Simulation summary

Formula; Symmetry; Method; States at Fermi level with spin-orbit coupling [per eV per atom]
Sr-Au-In compound Sr₃Au₂In₉; Immm; r2SCAN; 0.32
Pt-Au-Bi compound PtAuBi₂; P3̄m1; r2SCAN+rVV10; 0.49
cobalt tin germanide (Co₂SnGe); P2₁/c; r2SCAN; 0.63
platinum antimonide (PtSb); P2₁/m; r2SCAN; 0.42